DFT results

[r2SCAN with independent particles and HSE06's gap, where absorption reaches 1 per μm] Cs4Sb2IBrCl10 (P4/mmm), gap: HSE06, wavelength: 1064, thickness: 500 (remark: by direct transitions alone, 0.20 eV above the indirect gap): photon energy at which the absorption coefficient reaches 1 μm⁻¹ = 1.01 eV
[r2SCAN with independent particles and HSE06's gap, where absorption reaches 1 per μm] CsK4GeO3(NH)(NH2) (P1), gap: HSE06, wavelength: 589, thickness: 500 (remark: by direct transitions alone, 0.52 eV above the indirect gap): photon energy at which the absorption coefficient reaches 1 μm⁻¹ = 4.39 eV
[r2SCAN+U with independent particles and HSE06's gap, where absorption reaches 1 per μm] SrBiCdFeO6 (P2_1), gap: HSE06, wavelength: 589, thickness: 500 (remark: 0.57 eV above the gap): photon energy at which the absorption coefficient reaches 1 μm⁻¹ = 2.48 eV
[r2SCAN+U with independent particles and r2SCAN+U's gap, where absorption reaches 1 per μm] Sr2BiFeO6 (P21/c), gap: own, wavelength: 589, thickness: 500 (remark: by direct transitions alone, 0.62 eV above the indirect gap): photon energy at which the absorption coefficient reaches 1 μm⁻¹ = 1.77 eV